Computed values

| Compound | Symmetry | Functional | net magnetic moment μ [μB per atom] |
|---|---|---|---|
| Pt$_2$AgGa | P4/mmm | r2SCAN | 0.00 |